Calculated properties

When H2O adsorbed on Ru(10-15) precovered with 2.2 tmm per nm² (1.35 nm² cell, tmm: trimethylenemethane) is calculated with rev-vdW-DF2 (remark: the layer rearranges into a lower form than its reference; the search may have missed a lower arrangement of the layer), the shortest interfacial O–Ru bond, adsorbate O to surface Ru is 2.30 Å and the longest O–H bond in the adsorbed species is 0.99 Å.